aluminium nitride, defect pair of a nitrogen monovacancy and yttrium incorporated on the aluminum sublattice, charge 0, spin 1/2, about Cs symmetry, nucleus: N with 4 Al at 1.87 to 1.89 Å, 4.18 Å from the atom with the most spin, mean of 2 alike by r2SCAN on HSE06 geometries -> C_Q(¹⁴N) -0.07 MHz, ∫(ρ↑ − ρ↓) dV over the atom's Voronoi cell 0.021 electrons
c-boron nitride, defect pair of a boron monovacancy and silicon incorporated on the boron sublattice, charge 0, spin 1, about Cs symmetry, nucleus: N with 3 B at 1.52 to 1.53 Å, with the most spin by r2SCAN on HSE06 geometries -> C_Q(¹⁴N) 2.49 MHz, ∫(ρ↑ − ρ↓) dV over the atom's Voronoi cell 0.662 electrons
disilicon dinitride oxide (Cmc2_1), defect pair of a nitrogen antisite on the oxygen site and boron incorporated on the silicon sublattice, charge +1, spin 1/2, about C1 symmetry, nucleus: N with 3 Si at 1.66 to 1.75 Å, 2.99 Å from the atom with the most spin by r2SCAN on HSE06 geometries -> C_Q(¹⁴N) -2.02 MHz, ∫(ρ↑ − ρ↓) dV over the atom's Voronoi cell 0.017 electrons
gallium mononitride, defect pair of magnesium incorporated on the gallium sublattice and cadmium incorporated on the gallium sublattice, charge 0, spin 1, about Cs symmetry, nucleus: N with 2 Ga at 1.92 Å, 1 Mg at 2.06 Å and 1 Cd at 2.21 Å, with the most spin by r2SCAN on HSE06 geometries -> C_Q(¹⁴N) 3.49 MHz, ∫(ρ↑ − ρ↓) dV over the atom's Voronoi cell 0.546 electrons